InP, niobium substituting for indium, total spin moment of 1 μB in the +1 charge state and 2 μB in the 0 charge state; HISS (remark: such values missed their lab check); lattice relaxation energy in charge state +1, starting from the relaxed structure of charge state 0: 0.17 eV; Huang–Rhys factor S for relaxation in charge state +1 from the geometry of charge state 0: 6.9; effective phonon energy ħΩ in charge state +1, along the +1/0 configuration coordinate: 24 meV; lattice relaxation energy in charge state 0, starting from the relaxed structure of charge state +1: 0.17 eV; Huang–Rhys factor S for relaxation in charge state 0 from the geometry of charge state +1: 6.7; effective phonon energy ħΩ in charge state 0, along the +1/0 configuration coordinate: 24 meV
(001) surface of SnF4, reaction Sn* + 4 F* + 3 H(Me2amd)(g) → Sn vacancy + SnF(Me2amd)3(g) + 3 HF(g) (Me2amd = N,N'-dimethylacetamidinate) at a top Sn atom (originally bonded to 6 F), A = 1.65 nm² per surface cell; ωB97M-V//r2SCAN+rVV10 (remark: r2SCAN+rVV10 missed its lab check on which materials etch); overall energy of reaction per atom etched: 4.22 eV
(V_O + N) near the interface of monolayer WSe2 with an overlying amorphous Al2O3 film, d_int = 1.7 Å (in a-Al2O3, from interface #1); HSE06+D3(BJ) (remark: one site in one model); spin-only total magnetic moment of the supercell, charge state +1: 0.00 μB; shortest bond length of the N atom, to O, charge state +1: 1.516 Å; q_IAO(N), charge state +1: -0.69 e
zinc substituting for aluminum near the interface of amorphous Al2O3 on amorphous InGaZnO4, at a depth of 1.3 Å in amorphous Al2O3 from interface 2, 4-fold coordinated by O; TASK (remark: one site in one model; the glass itself may hold the carrier; the same calculation in HSE06 missed its lab check); trap energy E_T − E_V for the 0/-1 transition, with respect to the a-InGaZnO4 valence band: 0.09 eV
SiC (P63mc, No. 186), substitutional Cu on the Si site at the C core of the basal 90° Shockley partial dislocation, 4H polytype, Burgers vector 1/3⟨1-100⟩, line along ⟨11-20⟩, glide plane (0001), core structure: glide set, with the single-period reconstruction, one defect per 12.3 Å of line; r²SCAN (remark: this method missed its lab check in Si); binding energy to the dislocation (positive = attractive) for a mid-gap Fermi level, charge state 0 at the core and -1 in the bulk: 1.14 eV; binding energy to the dislocation in charge state +1 (positive = attractive): 1.95 eV; binding energy to the dislocation in charge state 0 (positive = attractive): 1.48 eV; binding energy to the dislocation in charge state -1 (positive = attractive): 1.14 eV; binding energy to the dislocation in charge state -2 (positive = attractive): 0.99 eV
glassy HfF4, ligand transfer F* + Si(CH3)3(NMe2) → NMe2* + SiF(CH3)3, which hands NMe2 to a top Hf atom (originally bonded to 6 F), A = 1.39 nm² per surface cell; ωB97M-V//r2SCAN+rVV10 (remark: r2SCAN+rVV10 missed its lab check on barriers; one site of one small amorphous model); ΔE‡ relative to the adsorbed state: 1.42 eV; energy of the TS referenced to the separated reactants: -0.29 eV; energy barrier of the back reaction from the adsorbed products: 0.72 eV; overall barrier including desorption (largest rise from any state to a later one): 1.51 eV
HF2⁻-mediated Si–Ge bond scission in the SiGe model cluster Si(GeH3)(OH)2-GeH3 in water, 1 extra explicit H2O, 1 M etchant, associative mechanism; PBE0-D3(BJ)/SMD//B3LYP-D4 (remark: this method missed its lab check; the change with temperature is unreliable; with so few waters the barrier may be far off; ωB97M-V's barriers for Ge and SiGe are far above those from measured etch rates); per-bond log10 TST rate (rate in s⁻¹) for 1 M etchant at T = 80 °C: 3.8
splitting of surface-bound CH3CH(CH3)OH into surface-bound CH3C(CH3)OH and H on the ruthenium (0001) surface already carrying 1.9 cyclopentadienyl ligands per square nanometer, lateral cell area: 1.59 nm²; r2SCAN+rVV10//rev-vdW-DF2 (remark: the same calculation in rev-vdW-DF2 missed its lab check on clean surfaces' barriers; any barrier to entering the layer is left out); energy of the activated complex relative to the reactant in the gas phase: 0.09 eV
Si, aluminum–selenium defect pair (Al_{Si}–Se_{Si}), total spin moment of 0 μB in the +1 charge state and 1 μB in the 0 charge state; DD-r2SCAN; transition level ε(+1/0) measured from the VBM: 0.86 eV; transition level ε(+1/0) measured down from the CBM: 0.29 eV
monoclinic ZrO2, vanadium substituting for zirconium, total spin moment of 2 μB in the -1 charge state and 3 μB in the -2 charge state; HSE06 + one-dimensional multiphonon theory (remark: such values missed their lab check badly, and real capture can be far faster); direct non-radiative multiphonon capture cross-section for electrons at 300 K, defect initially in charge state -1: 3.5e-18 cm²; direct non-radiative multiphonon capture cross-section for electrons at 150 K, defect initially in charge state -1: 1e-18 cm²; direct non-radiative multiphonon capture cross-section for electrons at 450 K, defect initially in charge state -1: 5.8e-18 cm²; nonradiative electron capture coefficient at 300 K, direct multiphonon emission, for a center initially in charge state -1: 2.4e-11 cm³/s; E_a of the electron capture cross section around 300 K, defect initially in charge state -1: 0.04 eV
cubic SrTiO3 (Pm-3m) doped with Y on 6.25% of the Sr sites (1.0×10²¹ cm⁻³), periodically repeated neutral dopants, lattice constants fixed at the undoped r2SCAN values, no SOC; LAK on r2SCAN geometries (remark: not checked against measurements; forms that distort the whole host were lower); Fermi energy measured from the bottom of the conduction band for rigid filling of the undoped host bands with as many electrons: 0.147 eV; rigid-band density of states at the Fermi level of the undoped host at the same electron concentration: 1.3e+22 per eV per cm³
amorphous In-Zn mixed oxide with a molar In-to-Zn ratio of 5:1, O atom (bonded to 3 In at 2.07 to 2.14 Å), undefected host, quenched structure no. 4; LAK on r2SCAN geometries (remark: such values missed their lab check; a learned potential made the glass); ¹⁷O quadrupole coupling C_Q (eQV_zz/h): 4.87 MHz